Calculated properties

HSE06 gives MgZnGaS3Cl [Pc] an E$_{form}$ of -1.19 eV/atom. LDA predicts that tetragonal YPdPt$_2$ [No. 123] has a ρ of 14.88 g/cc, a formation energy ΔE$_{cp}$ relative to the most competing phases of -3 meV atom⁻¹ and a density of states at the Fermi level of 0.71 per eV per atom. PBEsol gives monoclinic Ni$_4$GaGe$_3$ [No. 6] a K$_0$ of 155 GPa. r2SCAN gives triclinic Bi$_3$VO$_7$ [No. 2] an atomic volume of 15.6 Å3/atom. HSE06 gives rhombohedral CsRbSn$_2$O$_3$ [No. 166] a calculated E$_g$^dir of 1.83 eV, a calculated band gap with SOC of 1.74 eV, a ρ of 4.70 g/cc and a formation energy ΔE$_{cp}$ relative to the most competing phases of 9 meV atom⁻¹. r2SCAN predicts that hexagonal Ta$_2$Co$_3$Si [No. 194] has a K$_0$ of 266 GPa. DD-r2SCANH with spin-orbit coupling gives SnGaIn2HgP5 [P2_1, monoclinic] a calculated energy gap of 1.27 eV. r2SCAN+rVV10 predicts that trigonal Ag$_2$Cu$_2$Te$_3$I$_2$ (10$\bar{1}$2) [No. 164] (remark: perhaps lowered by a distortion) has a surface energy σ of 0.14 J m⁻². r2SCAN gives monoclinic HoP$_5$ [No. 11] (remark: 4f moments left out) a net magnetic moment μ of 0.00 μ_B/atom. r2SCAN predicts that triclinic Sc$_5$Ti$_4$N$_6$ [No. 2] has a ρ of 4.32 g/cc, an atomization energy per atom of 6.20 eV/atom and a density of states at the Fermi level of 0.428 per eV per atom. derived from a search for surface states (r2SCAN) gives Zn2GaPN4 [Pc] a surface-to-bulk band gap ratio (semilocal DFT) of 77 %. r2SCAN predicts that Na2Si2O5 [I-4c2] has an E$_{form}$ of -2.63 eV/atom. In experiments on Na2Si2O5 (SOL-A), the formation enthalpy is -590.36 kcal/mol (298 K).